DFT results

Q: What does PBE+D3(BJ) give for WMoS4 (Cm) (-3.6% biaxial strain in the (100) plane)?
A: The volume is 16 Å³ per atom.

Q: What does DFT-PBEsol give for BaIn<sub>2</sub> (P4/nmm, No. 129) (-4.5% uniaxial strain along [110], other dimensions held)?
A: The energy relative to the unstrained cell is 13.40 meV/atom and the uniaxial stress, positive in tension is -3.031 GPa.

Q: What does DFT-PBEsol give for O<sub>7</sub>SeZr<sub>4</sub> (Pmm2, No. 25)?
A: The electron effective mass is 0.69 electron masses.

Q: What does GLLB-SC give for Pb<sub>3</sub>Se<sub>2</sub>Te (Immm, No. 71)?
A: The hole mass (harmonic mean over directions) is 0.154 m_e.

Task: estimate the MACE-MPA-0 (machine-learned potential) result for Mg3ZnSi2O8 (R-3m).
Answer: bulk modulus 165 GPa

Q: What does optB88-vdW give for L12 yttrium trialuminide (Pm-3m, No. 221)?
A: The density of states within about 0.2 eV of the Fermi level is 0.332 states/eV per atom, the mean Fermi velocity is 7.465 10⁵ m/s, the shear modulus (Hill average) is 55.35 GPa, the Young's modulus (Hill average) is 132.0 GPa, the elastic constant C11 is 146.3 GPa and the elastic constant C12 is 34.15 GPa.

Q: What does DFT (LDA) give for TiSiO<sub>4</sub> (titanium orthosilicate) (Cmmm, No. 65)?
A: The hole mass (harmonic mean over directions) is 1.727 m_e, the shear modulus (Hill average) is 154.7 GPa and the Young's modulus (Hill average) is 391.0 GPa.

Q: What does DFT-PBE give for NbO<sub>6</sub>Pb<sub>2</sub>Zr (P4mm, No. 99) (remark: doubtful: it includes the strain energy of another functional's geometry)?
A: The energy relative to the P4/mmm structure is -10.80 meV/atom.

Q: What does DFT-r2SCAN give for a freestanding sheet of ordered In<sub>0.5</sub>Ga<sub>0.5</sub>O (remark: doubtful)?
A: The ionization energy is 6.6 eV.

Q: What does HSE06@PBE give for Al<sub>3</sub>BN<sub>4</sub> (P3m1, No. 156)?
A: The calculated band gap is 6.0 eV.

Task: estimate the DFT-PBEsol result for Hg<sub>2</sub>LaMg (Fm-3m, No. 225) (+2% uniaxial strain along [110], other dimensions held).
Answer: density of states within about 0.2 eV of the Fermi level 0.509 states/eV per atom and mean Fermi velocity 7.061 10⁵ m/s

Task: estimate the CHGNet 0.3.0 (machine-learned potential) result for ordered Zr<sub>0.5</sub>Ti<sub>0.5</sub>N (R-3m, No. 166) (+2% biaxial strain in the (0001) plane).
Answer: volume 11 Å³ per atom

Task: estimate the DFT-PBEsol result for Al<sub>2</sub>LaO<sub>6</sub>Sc (Imm2, No. 44) (+1.5% biaxial strain in the (010) plane).
Answer: lattice constant a 5.371 Å, lattice constant b 7.313 Å, lattice constant c 5.294 Å, density 5.332 g/cm³, mean distance to the nearest neighbour 1.966 Å and shortest distance from Sc to its first shell of neighbours 2.162 Å

Task: estimate the DFT-r2SCAN result for Ge<sub>5</sub>Si<sub>9</sub> (C2, No. 5) (+0.8% biaxial strain in the (001) plane).
Answer: volume 21 Å³ per atom

Q: What does EAM (force field) give for Al<sub>4</sub>Cu<sub>3</sub>Pt (P4/mmm, No. 123) (+3% biaxial strain in the (001) plane)?
A: The energy relative to the unstrained cell is 7.833 meV/atom and the mean in-plane stress, positive in tension is 2.987 GPa.

Q: What does SCAN give for AlBN<sub>2</sub> (R3m, No. 160)?
A: The volume is 8 Å³ per atom.